* alpha-quartz SiO2, Ga dopant on a Si site neighboring a Mg dopant on a Si site, most stable configuration of each charge state: HSE06 (remark: the supercell may bias an open shell's anisotropy; not checked against measurements) lowest principal value of the elastic dipole (positive if it expands the crystal) (charge 0) -7.5 eV, middle principal value of the elastic dipole (positive if it expands the crystal) (charge 0) 2.9 eV, highest principal value of the elastic dipole (positive if it expands the crystal) (charge 0) 9.0 eV